DFT results

crystal  symmetry  system  observed  functional  remark  work function Φ [eV]
PdCo2Si6  P-3m1  (10-10) surface, 9.8 Å film  -  r2SCAN  -  5.0
ordered NiGe0.5Si0.5  No. 26  (010)-oriented surface, t_film = 5.7 Å  -  LDA  -  4.5
RuO2  P42/mnm  (001) surface, 7.7 Å film  RuO2 (tetragonal, P42/mnm): work function = 5.2 eV  optB88-vdW  -  4.7
CoAuInBi  No. 31  (010)-oriented surface, t_film = 21.3 Å  -  PBEsol  -  4.2
BiSb3Se6  -  Ti substituting for Sb (site 1 of 3) in a sheet, 1 in 6  -  TPSS  doubtful  4.8
SbRhS4  -  Bi_S center (next to 3 Rh) in a sheet, dopant: Bi, 6.25%  -  PBE  doubtful  5.5
RhGe  -  (100) film, about 9 Å thick, with antimony in place of the outermost germanium  -  WC  -  4.5
TiSi  -  (001) film, about 10 Å thick, with copper in place of the outermost silicon  -  LDA  -  4.1
Sn2GeTe3Se3  -  sheet  -  r2SCAN  doubtful  5.3
naquite (FeSi)  -  (001)-oriented surface, t_film = 4.4 Å  -  PBEsol  doubtful  4.7
LaRu2P2  No. 139  (101)-oriented surface, t_film = 3.8 Å  -  LDA  -  4.7
RuNiCu  No. 107  (110)-oriented surface, t_film = 9.1 Å  -  PBE  -  4.7
NbW2CrP2  No. 99  (110)-oriented surface, t_film = 6.8 Å  -  r2SCAN  doubtful  4.7
HfZrS2Te2  No. 6  sheet, 1-layer  -  optB88-vdW  doubtful  5.1
ordered Zr0.2Ti0.8N  No. 71  (001)-oriented surface, t_film = 15.2 Å  -  r2SCAN  -  2.9
MnP-type ZrTe  Pnma  (001) surface, 7.0 Å film  -  PBEsol  -  3.9
Al2Ru  Fm-3m  (110) surface, 12.2 Å film  -  LDA  -  4.7
Ag2PdSn  No. 31  (100)-oriented surface, t_film = 9.4 Å  -  PBEsol  -  4.6
Fe2Ni3  -  (100) film, roughly 7 Å in thickness, a {211} face of the cubic parent, outermost iron substituted with palladium  -  PBEsol  -  4.8
AlSb  -  sheet  -  WC  -  4.0
Te  -  (0001) film, thickness: approx. 8 Å  -  r²SCAN+D3(BJ)  -  5.0
VRuSi  No. 216  (110)-oriented surface, t_film = 4.0 Å  -  PBE  -  4.1
Mg2PtSi  -  (10-10) film, thickness: approx. 7 Å, indexing: ordered cell  -  AM05  -  3.6
Cd2AsI  P3m1  sheet, 3 layers  -  LDA  doubtful  4.6
MnCoSi  No. 62  (001)-oriented surface, t_film = 10.2 Å  -  PBE  -  3.9
Sr2CuO3  No. 71  (001)-oriented surface, t_film = 6.3 Å  -  PBEsol  -  2.1
Co  -  (0001) film, about 14 Å thick, with rhodium in place of the outermost cobalt  -  PBE  -  5.2
TaWGe2Si2  -  (100) film, about 8 Å thick (on the ordered crystal's own axes), with C for the outermost Ge  -  r²SCAN+SOC  -  4.6
HfTiGe2  Amm2  (010) surface, 3.8 Å film  -  LDA  doubtful  4.2
CsCl-type CoSi  Pm-3m  (110) surface, 7.9 Å film  CoSi (P213): work function = 4.87 eV (polycrystal)  PBE  -  4.8
TaMoS4  No. 6  sheet, layer count 2  -  PBE  -  6.0
IrPtSi2  No. 31  (100)-oriented surface, t_film = 5.3 Å  -  PBEsol  -  4.9